{"formula": "NbI4Cl", "sg": "I4", "xc": "r2SCAN+rVV10", "net magnetic moment μ [μB per atom]": 0.0}
{"formula": "VMoC2", "sg": "R-3m", "xc": "PBE", "net magnetic moment μ [μB per atom]": 0.0}
{"formula": "Cs3Au2I", "sg": "Cmmm", "xc": "r2SCAN", "net magnetic moment μ [μB per atom]": 0.0}
{"formula": "GdAlWO6", "sg": "Pna21", "xc": "r2SCAN+U", "net magnetic moment μ [μB per atom]": 0.0}
{"formula": "Cs3Mg2Cl7", "sg": "I4/mmm", "xc": "PBE", "net magnetic moment μ [μB per atom]": 0.0}
{"formula": "InBi", "sg": "P4/nmm", "xc": "r2SCAN+rVV10", "net magnetic moment μ [μB per atom]": 0.0}
{"formula": "NaSb3O8", "sg": "R-3", "xc": "r2SCAN", "net magnetic moment μ [μB per atom]": 0.0}
{"formula": "BaAgAl2Sn", "sg": "P4/nmm", "xc": "r2SCAN+rVV10", "net magnetic moment μ [μB per atom]": 0.0}
{"formula": "(CH3OCl)(HCl)", "sg": "P21", "xc": "r2SCAN+D4", "net magnetic moment μ [μB per atom]": 0.0}
{"formula": "K3SbSe3", "sg": "P213", "xc": "r2SCAN+rVV10", "net magnetic moment μ [μB per atom]": 0.0}
{"formula": "PbCoF6", "sg": "R-3", "xc": "r2SCAN+U", "net magnetic moment μ [μB per atom]": 0.0}
{"formula": "La6CoInSi", "sg": "Immm", "xc": "r2SCAN", "remark": "the magnetic order is undecided", "net magnetic moment μ [μB per atom]": 0.0}
{"formula": "La3Sn2Si", "sg": "Cmcm", "xc": "r2SCAN", "net magnetic moment μ [μB per atom]": 0.0}
{"formula": "K4Mn3F12", "sg": "P2/m", "xc": "r2SCAN+U", "remark": "the magnetic order is undecided", "net magnetic moment μ [μB per atom]": 0.0}
{"formula": "HfClF3", "sg": "Pnma", "xc": "r2SCAN", "net magnetic moment μ [μB per atom]": 0.0}
{"formula": "MnCr2Se4", "sg": "Fd-3m", "xc": "HSE06", "net magnetic moment μ [μB per atom]": 1.6}
{"formula": "K2Ti3F12", "sg": "I4mm", "xc": "r2SCAN+U", "net magnetic moment μ [μB per atom]": 0.0}
{"formula": "Nb3CN2", "sg": "P63/mcm", "xc": "r2SCAN", "net magnetic moment μ [μB per atom]": 0.0}
{"formula": "Rb3VO(CO3)(O2)2", "sg": "Cm", "xc": "r2SCAN", "net magnetic moment μ [μB per atom]": 0.0}
{"formula": "Ca2BiVO6", "sg": "Cmc21", "xc": "r2SCAN+rVV10", "net magnetic moment μ [μB per atom]": 0.0}
{"formula": "UPd2Si2", "sg": "I4/mmm", "xc": "r2SCAN", "net magnetic moment μ [μB per atom]": 0.0}
{"formula": "ReMn2B6", "sg": "Cmcm", "xc": "PBE", "net magnetic moment μ [μB per atom]": 0.0}
{"formula": "RbBaBi", "sg": "P-62m", "xc": "r2SCAN+rVV10", "net magnetic moment μ [μB per atom]": 0.0}
{"formula": "RaV2H6", "sg": "Fd-3m", "xc": "r2SCAN", "net magnetic moment μ [μB per atom]": 0.0}